Simulation summary

Task: estimate the mBEEF result for Sc2ZrIn (P4/mmm, No. 123) (biaxially strained by +2% in the (001) plane, cell otherwise fixed).
Answer: density of states within about 0.2 eV of the Fermi level 0.892 states/eV per atom, mean Fermi velocity 3.179 10⁵ m/s, energy relative to the unstrained cell 6.347 meV/atom and mean in-plane stress, positive in tension 2.618 GPa

Task: estimate the HSE result for WGe2 (Fddd, No. 70).
Answer: density of states within about 0.2 eV of the Fermi level 0.343 states/eV per atom

Task: estimate the LDA (VWN) result for NbZnPt2 (P4/mmm, No. 123).
Answer: density of states within about 0.2 eV of the Fermi level 0.822 states/eV per atom and mean Fermi velocity 3.212 10⁵ m/s

Q: What does GGA-PBEsol give for RaAu2F6 (Immm, No. 71)?
A: The density of states within about 0.2 eV of the Fermi level is 0.178 states/eV per atom.

Q: What does WC give for PdPt5Ag2 (Immm, No. 71) (+1.6% strain along [001], no Poisson relaxation)?
A: The density of states within about 0.2 eV of the Fermi level is 0.982 states/eV per atom.

Task: estimate the r²SCAN result for Mg2ScPd3 (P4/mmm, No. 123) (+3% axial strain in the [110] direction).
Answer: density of states within about 0.2 eV of the Fermi level 0.405 states/eV per atom and uniaxial stress, positive in tension 3.101 GPa

Task: estimate the DFT-LDA result for Zr3IrCoNiAl3 (P-6, No. 174).
Answer: density of states within about 0.2 eV of the Fermi level 0.530 states/eV per atom

Q: What does HSE give for Pt3Al (Pm-3m) (+0.8% biaxial strain in the (110) plane)?
A: The density of states within about 0.2 eV of the Fermi level is 0.563 states/eV per atom, the mean Fermi velocity is 4.545 10⁵ m/s, the energy relative to the unstrained cell is 2.140 meV/atom and the mean in-plane stress, positive in tension is 3.178 GPa.

Q: What does HSE give for Ta5Co (Cmmm, No. 65)?
A: The density of states within about 0.2 eV of the Fermi level is 0.555 states/eV per atom, the spin polarisation near the Fermi level is -1.21 % and the largest spin moment on one atom is 1.824 μB.

Q: What does r²SCAN+D3(BJ) give for ordered AuBr1.5Cl0.5 (Pm, No. 6)?
A: The density of states within about 0.2 eV of the Fermi level is 0.736 states/eV per atom.

Q: What does LDA (VWN) give for BaAgSn (Imm2, No. 44)?
A: The density of states within about 0.2 eV of the Fermi level is 0.370 states/eV per atom.

Task: estimate the WC result for Ag4Zn2Al (Cmmm, No. 65) (remark: doubtful).
Answer: density of states within about 0.2 eV of the Fermi level 0.337 states/eV per atom

Q: What does HSE give for delafossite PdCoO2 (R-3m, No. 166)?
A: The density of states within about 0.2 eV of the Fermi level is 0.077 states/eV per atom.

Q: What does GGA-PBEsol give for YZrSnC (P-3m1, No. 164)?
A: The density of states within about 0.2 eV of the Fermi level is 0.394 states/eV per atom, the shear modulus (Hill average) is 67.34 GPa, the Young's modulus (Hill average) is 167.1 GPa, the elastic constant C11 is 197.7 GPa, the elastic constant C12 is 63.62 GPa and the elastic constant C13 is 60.67 GPa.

Task: estimate the HSE result for Mg2Co3Ga (R-3m).
Answer: density of states within about 0.2 eV of the Fermi level 0.194 states/eV per atom, spin polarisation near the Fermi level 31.25 % and largest spin moment on one atom 2.024 μB

Q: What does DFT-LDA give for Cr3Si-type Nb3Sb (under an applied pressure of 4 GPa) (remark: doubtful)?
A: The density of states within about 0.2 eV of the Fermi level is 0.566 states/eV per atom.